With rev-vdW-DF2, we obtain for CO-precovered (3.0 nm⁻²), Si-terminated Mo$_{3}$Si(110) with adsorbed SiH$_{3}$Cl (1.35 nm² cell) a closest Si(ads)–Mo(surf) contact of 2.61 Å, a d$_{min}$(Si_ads-Si_surf) of 2.74 Å, a closest H(ads)–Mo(surf) contact of 1.82 Å, a d$_{max}$(Si-H) within the adsorbate of 1.71 Å and a Si–Cl bond distance in the adsorbate of 2.12 Å.